Calculated properties

Within HSE06+D3(BJ), AgGaSbCl (11-20) (No. 160) (8.7 Å film) is found to have an E_vac − E_VBM of 5.64 eV.